Simulation summary

Compound; Space group; Functional; Remark; Bulk modulus B [GPa]
CuAg; Pmmn; hybrid DFT (HSE06); -; 102
Ba2WO4; I4/mmm; hybrid DFT (HSE06); -; 139
TaNi5; F-43m; hybrid DFT (HSE06); -; 239
In3GaAl2P6; P3m1; DFT (PBEsol); -; 75
KTl2TaO4; Cm; DFT (PBEsol); -; 22
Cs2K2Mg4SbAs3; I4mm; PET-OMat-S+D3(BJ) (machine-learned potential); -; 24
Hg5S3SeTe; R3m; DFT (PBEsol); -; 53
Sc2IrPd; P4/mmm; DFT (PBEsol); -; 148
Sr6ZrO8; Fm-3m; DFT (PBEsol); -; 93
FeAu7; Fm-3m; EAM (force field); not the ground state; 178
TiNbRu2; Cmcm; PET-OMat-S (machine-learned potential); -; 215
MgCu2S2Se; I-4m2; DFT (PBEsol); -; 76
CaNiSi2; R-3m; MACE-MPA-0 (machine-learned potential); -; 98
Pt3Cd; P4/mmm; SevenNet-l3i5 (machine-learned potential); -; 195
ScZr3Ge2; P-4m2; MACE-MPA-0 (machine-learned potential); -; 96
AlInSbBi; Pmm2; vdW-DF2; -; 30